Calculated properties

Q: What does r²SCAN give for a Ga atom (bonded to 4 O; 3.60 Å from the defect) at an O vacancy holding one H (charge +1; as H on metal; the missing O was bonded to 1 In, 1 Ga and 2 Zn; nearest metals Ga at 1.9 Å, Zn at 2.0 Å, In at 2.3 Å, Zn at 2.6 Å and Ga at 3.5 Å) in amorphous InGaZnO4 of low density (5.53 g/cm³) (remark: such values missed their lab check; a learned potential made the glass)?
A: The quadrupole interaction constant C_Q of the ⁷¹Ga nucleus is 14.8 MHz and the quadrupolar asymmetry parameter η_Q is 0.36.